DFT results

compound  symmetry  system  functional  remark  highest Γ-point phonon frequency [cm⁻¹]
tetragonal InAl<sub>3</sub>As<sub>4</sub> (indium aluminum arsenide)  P-4m2, no. 115  same cell size and shape as GaAl<sub>3</sub>As<sub>4</sub>  GFN1-xTB (tight binding)  without LO-TO splitting  375
monoclinic Hf<sub>2</sub>ZrWC<sub>4</sub> (hafnium zirconium tungsten carbide)  C2/m, no. 12  -  PET-OMat-S (machine-learned potential)  without LO-TO splitting  686
tetragonal WNbCuAl<sub>5</sub> intermetallic  P4/mmm, no. 123  -  SevenNet-l3i5 (machine-learned potential)  without LO-TO splitting  341
MoCoNi  I4mm  -  MACE-MPA-0 (machine-learned potential)  without LO-TO splitting  212